{"compound": "N3 Nb2 Ta1", "space_group": "Immm", "method": "PBE", "remark": "doubtful: it includes the strain energy of another functional's geometry", "enthalpy of formation [eV atom⁻¹]": -0.93}
{"compound": "Ge3 Si1 Sn2", "space_group": "Cm", "method": "SCAN", "remark": "doubtful: it includes the strain energy of another functional's geometry", "enthalpy of formation [eV atom⁻¹]": 0.07}
{"compound": "H8 In1 N4 Rb1", "space_group": "P4/n", "method": "SevenNet-l3i5+D3(BJ) (machine-learned potential)", "enthalpy of formation [eV atom⁻¹]": -0.34}
{"compound": "O6 Sn1 Sr2 Ti1", "space_group": "Fm-3m", "method": "PBEsol", "enthalpy of formation [eV atom⁻¹]": -2.80}